DFT results

According to transition-state theory on r2SCAN+rVV10, the reaction O-H* + Ru(tmm)(CO)3 → O-Ru(CO)3(tmm·H)* (Ru(tmm)(CO)3 = tricarbonyl(trimethylenemethane)ruthenium) at a full inhibitor layer of butanoic acid (bound by nPrCOOH + OH* → C4H7O2* + H2O; 3.4 per nm²), less one molecule per cell, on amorphous SiO₂ with 4.1×10¹⁴ OH/cm² (1.45 nm² periodic slab, gas held at 10 Pa) (remark: not checked against measurements; an unconfirmed saddle; one patch of a glass that a learned potential made; the slab has a lower form; with estimated vibrations) has a Arrhenius activation energy of the reaction from the adsorbed state (250 °C) of 1.00 eV, a log10 of the prefactor of the reaction from the adsorbed state in s⁻¹ (250 °C) of 12.1, a log10 of the rate constant of the reaction from the adsorbed state in s⁻¹ (250 °C) of 2.5, a log10 of the reverse rate constant in s⁻¹ (250 °C) of 2.3 and a log10 of the forward rate per site in s⁻¹, ignoring the reverse reaction (250 °C) of -6.0.
At the transition-state theory on r2SCAN+rVV10 level, the reaction Hf(NEtMe)4 → C12H31HfN4* + H* (by C-H scission; Hf(NEtMe)4 = tetrakis(ethylmethylamido)hafnium) at a full inhibitor layer of butanal (bound by butanal → C4H7O* + ½ H2; 4.0 per nm²), less one molecule per cell, on clean (110) surface of tungsten (1.48 nm² periodic slab, gas held at 10 Pa) (remark: not checked against measurements; with estimated vibrations) shows a Arrhenius activation energy of the reaction from the adsorbed state (250 °C) of 0.63 eV, a log10 of the prefactor of the reaction from the adsorbed state in s⁻¹ (250 °C) of 9.4, a log10 of the rate constant of the reaction from the adsorbed state in s⁻¹ (250 °C) of 3.3 and a log10 of the reaction probability per collision (250 °C) of -7.5.
At the transition-state theory on optB88-vdW//r2SCAN+rVV10 level, the reaction Hf(NEtMe)4 → C12H31HfN4* + H* (by C-H scission; Hf(NEtMe)4 = tetrakis(ethylmethylamido)hafnium) at a full inhibitor layer of pyridine (bound by pyridine → C5H4N* + ½ H2; 4.7 per nm²) on clean (111) surface of copper (1.48 nm² periodic slab, gas held at 10 Pa) (remark: not checked against measurements; a higher saddle may lie on the way; the inhibitors move aside, over an unknown barrier; with estimated vibrations) shows a Arrhenius activation energy of the reaction from the adsorbed state (250 °C) of 2.72 eV, a log10 of the rate constant of the reaction from the adsorbed state in s⁻¹ (250 °C) of -13.8, a log10 of the reverse rate constant in s⁻¹ (250 °C) of 8.6 and a log10 of the reaction probability per collision (250 °C) of -26.1.
According to transition-state theory on HSE06-D3(BJ)//r2SCAN+rVV10, the reaction Ru(dmbd)(CO)3 → Ru(dmbd)(CO)2* + CO (Ru(dmbd)(CO)3 = tricarbonyl(2,3-dimethylbutadiene)ruthenium) on amorphous Ta₂O₅ with 4.7×10¹⁴ OH/cm² (1.27 nm² periodic slab, gas held at 10 Pa) (remark: r2SCAN+rVV10 missed its lab check on sticking probabilities; one patch of a glass that a learned potential made; other bonds change too; the slab has a lower form) has a Arrhenius activation energy of the reaction from the adsorbed state (250 °C) of 1.87 eV, a log10 of the rate constant of the reaction from the adsorbed state in s⁻¹ (250 °C) of -4.5, a log10 of the reverse rate constant in s⁻¹ (250 °C) of 6.8 and a log10 of the reaction probability per collision (250 °C) of -11.0.
According to transition-state theory on rev-vdW-DF2//r2SCAN+rVV10, the reaction O-H* + HfCl4 → O-HfCl3* + HCl at a full inhibitor layer of acetic acid (bound by AcOH + OH* → C2H3O2* + H2O; 5.7 per nm²), less one molecule per cell, on wurtzite CoO(0001) with 5.7 bridging OH per nm² (a model of cobalt's native oxide) (1.40 nm² cell, gas at 10 Pa) (remark: not checked against measurements; from a constrained structure, not a true saddle; the products lie above the transition state; this method nearly closes the oxide's gap; with estimated vibrations) has a Arrhenius activation energy of the reaction from the adsorbed state (250 °C) of 0.84 eV, a log10 of the rate constant of the reaction from the adsorbed state in s⁻¹ (250 °C) of 5.0 and a log10 of the reaction probability per collision (250 °C) of 0.0.
At the transition-state theory on rev-vdW-DF2//r2SCAN+rVV10 level, the reaction O-H* + Ru(dmpd)2 → O-Ru(dmpd)* + Hdmpd (Ru(dmpd)2 = bis(2,4-dimethylpentadienyl)ruthenium) on amorphous TiO2 with 4.1 OH per nm² (1.46 nm² cell, gas at 10 Pa) (remark: this method missed its lab check on sticking probabilities; one patch of a glass that a learned potential made) shows a Arrhenius activation energy of the reaction from the adsorbed state (250 °C) of 0.66 eV, a log10 of the rate constant of the reaction from the adsorbed state in s⁻¹ (250 °C) of 5.5, a log10 of the reverse rate constant in s⁻¹ (250 °C) of 6.0 and a log10 of the forward rate per site in s⁻¹, ignoring the reverse reaction (250 °C) of 1.3.
At the transition-state theory on ωB97M-V//r2SCAN+rVV10 level, the reaction NH2* + EtOH → OEt* + NH3 (EtOH = ethanol) on AlN(0001) fully covered by NH₂ and NH₃ in a 3:1 ratio, one per top Al site (1.00 nm² periodic slab, gas held at 10 Pa) (remark: r2SCAN+rVV10 missed its lab check on sticking probabilities; an unconfirmed saddle; the polar slab has an unscreened field; with estimated vibrations) shows a Arrhenius activation energy of the reaction from the adsorbed state (250 °C) of 2.87 eV, a log10 of the rate constant of the reaction from the adsorbed state in s⁻¹ (250 °C) of -14.8 and a log10 of the reaction probability per collision (250 °C) of -30.1.
According to transition-state theory on optB88-vdW//r2SCAN+rVV10, the reaction Ta(NMe2)5 → C10H29N5Ta* + H* (by C-H scission; Ta(NMe2)5 = pentakis(dimethylamido)tantalum) at a full inhibitor layer of butanethiol (bound by BuSH → C4H9S* + ½ H2; 5.7 per nm²), less one molecule per cell, on clean (0001) surface of ruthenium (1.57 nm² periodic slab, gas held at 10 Pa) (remark: not checked against measurements; from a constrained structure, not a true saddle; with estimated vibrations) has a Arrhenius activation energy of the reaction from the adsorbed state (250 °C) of 4.48 eV, a log10 of the rate constant of the reaction from the adsorbed state in s⁻¹ (250 °C) of -33.6 and a log10 of the reaction probability per collision (250 °C) of -44.9.